First-principles data

| formula | symmetry | system | theory | remark | result |
|---|---|---|---|---|---|
| Sn-doped tetragonal HfO2 (P42/nmc) with 6.25% of the cation sites substituted | - | coherent with the (111) plane of the polar phase at 0% biaxial strain, in its own most stable orientation, one SQS supercell (Hf30Sn2O64) | r²SCAN+rVV10 | this method missed its lab check; the tetragonal cell is distorted, and is tetragonal only on average | ε_r^S (static, mean) 56.4; out-of-plane static permittivity at fixed strain, fourfold axis about 55° from the film normal 60.2; minimum principal static dielectric constant (clamped, constant strain) 17.1; intermediate principal static dielectric constant (strain-clamped) 71.3; largest principal static ε_r at constant strain 80.7 |
| uncovered W(110) vs. NH2/NH-terminated amorphous Si3N4 (4.3 and 4.3 per nm² respectively) | - | initial uptake of bis(cyclopentadienyl)dihydridomolybdenum after the inhibitor (dimethylamino)trimethylsilane (100 Pa; a layer with a one-molecule gap in each cell wherever it stays), 10 Pa precursor partial pressure | transition-state theory on r²SCAN+rVV10 (no better than guessing on published processes) | this method missed its lab check on sticking probabilities; first steps on ideal surfaces, not a film's selectivity; one patch of a glass that a learned potential made; the slab has a lower form; this approach missed its lab check on selectivity; uptake on W(110) may be too high | log10(R_W(110)/R_Si3N4) for uptake at 150 °C 21.8; log10(R_W(110)/R_Si3N4) for uptake at 250 °C 18.7; log10(R_W(110)/R_Si3N4) for uptake at 350 °C 16.6 |
| amorphous form of HfOF2 | - | reaction HfBr2* + 2 F* → Hf vacancy + HfF2Br2(g) at a top Hf atom (originally bonded to 6 F), lateral cell area of 1.39 nm² | HSE06-D3(BJ)//r²SCAN+rVV10 | not checked against measurements; one site of one small amorphous model | etch product desorption energy 2.68 eV |
| α-cristobalite SiO2(101) with 4.9 Q3 silanols (single Si-OH) per nm² | - | reaction O-Sn(NMe2)3* + NH2 → O-Sn(NMe2)2(NMeCH2)* + NH3 (hydrogen abstraction by a radical; following O-H* + Sn(NMe2)4 → O-Sn(NMe2)3* + HNMe2; the grafted Sn is bonded to one O of the surface), 1.63 nm² slab cell | ωB97M-V//r²SCAN+rVV10 | not checked against measurements | E_ads of the unreacted molecule (negative = bound) -0.01 eV; reaction energy ΔE, separated reactants → separated products -0.81 eV; reaction energy to the adsorbed product state, referenced to the separated reactants, before desorption -1.37 eV; desorption energy of the volatile product 0.56 eV |
| HfO2:Fe (Pca2₁, 12.5% cation-site substitution, 3.12% of O sites vacant for charge balance) | - | fully relaxed Hf28Fe4O62 supercell, one special quasi-random structure | DFT (PBEsol) | not checked against measurements | a-axis length 5.225 Å; b-axis lattice parameter 5.004 Å; c-axis lattice parameter 5.043 Å |
| monoclinic Ga2O3 | - | Au_Ga defect, charge-state-specific ground-state geometry | DD-r²SCAN | not checked against measurements | relaxation volume at charge +2, Fermi level at the top of the valence band 4.0 Å^3; defect relaxation volume in charge state +2 at E_F = E_CBM 18.4 Å^3; biaxial strain coefficient of the formation energy ((001) plane, tensile strain positive) in charge state +2, Fermi energy at the valence-band maximum -44 meV/%; strain sensitivity of the charged-state formation energy at the VBM, q = +2, uniaxial tensile stress along [100], signed per unit tensile strain 14 meV/% |
| Y/Ta co-substituted Pca2₁ ZrO2 (Y on 6.25% of cation sites, Ta on 6.25% of cation sites) | - | (001) growth plane, -2% biaxial strain, disorder represented by a single quasi-random Zr28Y2Ta2O64 supercell | DFT (LDA) | not checked against measurements | ε_r^S (static, mean) 23.5; through-thickness static dielectric constant at fixed strain 25.4; direction-averaged optical permittivity 5.49; ε_11^S (static, a = long axis) 20.2; low-frequency dielectric constant along [010], clamped cell 24.9; ε_33^S (static, polar axis c) 25.4 |
| clean RuAl(110) slab | - | surface Ru atom (bonded to 6 Al and 4 Ru, and to F of the adsorbate; 0.1 Å above the adsorbate-free surface's top heavy atom) beside reacted SiMe3F (split into C2H6FSi (on Ru) and CH3 (on Ru)), adsorbate coverage of 1.00 per nm² | r²SCAN ΔSCF on r²SCAN+rVV10 geometries | its lab check passed, but had no case like this; other products may be lower | Ru 3d5/2 BE shift from the substrate signal 0.06 eV; ΔBE_initial(Ru 3d5/2) vs. substrate peak 0.17 eV; ΔBE_final(Ru 3d5/2) vs. substrate peak -0.11 eV |
| amorphous indium gallium zinc oxide with an atomic ratio of In:Ga:Zn = 5:1:3 | - | In atom (neighbours O at 2.06, 2.13, 2.15, 2.17 and 2.20 Å; nearest metal In at 3.19 Å; 2.5 Å from the defect) at interstitial H (charge +1; as a hydroxyl; nearest metals In at 2.5 Å, In at 2.7 Å, Zn at 2.8 Å, In at 2.9 Å and In at 3.0 Å) | LAK ΔSCF on r²SCAN geometries | not checked against measurements; a learned potential made the glass; without the cell's charged background, about 0.2 eV higher per unit of positive charge | In 3d core-level binding energy shift relative to the In average in the defect-free film 0.38 eV |
| diamond cubic Si | Fd-3m, no. 227 | H_i-Sn_Si complex, spin state with total moment 0 μB for defect charge +1 and 1 μB for defect charge 0, metastable form of the defect at charge 0 | HISS | one charge is never the lowest (negative U); such values missed their lab check | Franck-Condon photoionization energy for electron release from charge 0 0.20 eV; vertical emission energy for radiative hole capture at charge state 0 1.22 eV; vertical photoionisation energy for hole release from charge state +1 1.38 eV |
| pair of neutral Cd and Xe atoms in vacuum | - | lowest state identified, spin-unrestricted SCF | scalar-relativistic r²SCAN | - | ⟨S²⟩ value at R = 0.35 Å 0.00; ⟨S²⟩ value at R = 0.4 Å 0.00; ⟨S²⟩ value at R = 0.45 Å 0.00; ⟨S²⟩ value at R = 0.5 Å 0.00; ⟨S²⟩ value at R = 0.6 Å 3.01; ⟨S²⟩ value at R = 0.7 Å 6.01 |
| pair of neutral Nb and Ir atoms in vacuum | - | lowest-energy state found, zero impact parameter, as a function of c.m. collision energy | scalar-relativistic Hartree-Fock | not checked against measurements | distance of closest approach at 300 eV 0.951 Å; distance of closest approach at 1000 eV 0.720 Å; distance of closest approach at 3000 eV 0.527 Å |
| first transition state in the aqueous oxidation of the Si-Si bond of Si(OH)3-SiH3 (a cluster model of silicon) by H2O2 with NH3 | - | 3 further explicit waters, etchant at 1 mol/L, its parts already together, multistep oxidation; at this point: Si-O forms | B3LYP-D4/C-PCM | - | Si–Si distance to the leaving group 2.333 Å; magnitude of the unstable-mode frequency 106 cm^-1; internuclear distance of the nascent Si–O bond 2.325 Å; angle between the incoming and leaving groups at the reaction center 78 ° |
| gas-phase dissociative electron attachment e⁻ + Zr(SiH3)(OMe)3 → Zr(OMe)3⁻ + SiH3 | - | - | B2GP-PLYP-D3(BJ)//ωB97X-D3(BJ) | not checked against measurements | thermochemical onset at 0 K 2.40 eV |
| O-precovered Mo(110) (10.7 O per nm²) with adsorbed HCO | - | simulation cell of 1.12 nm² in the surface plane | rev-vdW-DF2 | this method missed its lab check on clean surfaces; the layer has a lower arrangement that the search missed | energy of formation from CH4(g), H2O(g) and H2(g) 0.64 eV; coverage-induced change in adsorption energy from the clean surface (positive if weaker) 0.45 eV |
| amorphous GeSe2 | - | reaction Se-Se + HF → Se-F + H-Se of one molecule with one Se-Se bond, lowest found in a search over such bonds | rev-vdW-DF2 on r²SCAN+rVV10 geometries | barely checked against measurements; a learned potential made the glass; probably about 0.2 eV too low, to judge by coupled cluster on molecules | E_TS (vs. free gas + empty glass) 0.81 eV |